NiCo3Si4 (P21); DFT (PBEsol); density of states within about 0.4 eV of the Fermi level: 0.364 states/eV per atom
V2Nb2Ta2C5N (Pm); DFT (PBE); density of states within about 0.4 eV of the Fermi level: 0.471 states/eV per atom
Ta2NbN3 (Cm); WC; density of states within about 0.4 eV of the Fermi level: 0.083 states/eV per atom
Si3CGe2 (Cm), neutral C-site vacancy, 30-site supercell; DFT (PBE); density of states within about 0.4 eV of the Fermi level: 0.166 states/eV per atom
Si3C2Ge (I-4m2), P substituting for Ge, 1 in 5; DFT-LDA; density of states within about 0.4 eV of the Fermi level: 0.138 states/eV per atom
PbSn3In4 (I-42m), Bi dopant on a Pb site, site fraction 1/4; DFT (PBEsol); density of states within about 0.4 eV of the Fermi level: 0.522 states/eV per atom
hafnium indium carbide MAX phase (P63/mmc), neutral In-site vacancy, 32-site supercell; r2SCAN meta-GGA; density of states within about 0.4 eV of the Fermi level: 0.348 states/eV per atom
CoNi3Si8 (Pmmm), neutral Co interstitial, 24-atom cell; LAK; density of states within about 0.4 eV of the Fermi level: 0.154 states/eV per atom
B2 ScRu (Pm-3m), Zr substituting for Sc, 6.25% Zr; DFT (PBEsol); density of states within about 0.4 eV of the Fermi level: 0.813 states/eV per atom
TaZrSi2 (R-3m), neutral H interstitial, 28-site supercell; optB88-vdW; density of states within about 0.4 eV of the Fermi level: 0.490 states/eV per atom
AuAg2 (C2/c); DFT (PBEsol); density of states within about 0.4 eV of the Fermi level: 0.260 states/eV per atom
WZrPdS6 (Cm), Bi dopant on a S site (site 3 of 6), site fraction 1/18; PBE+D3(BJ); density of states within about 0.4 eV of the Fermi level: 0.238 states/eV per atom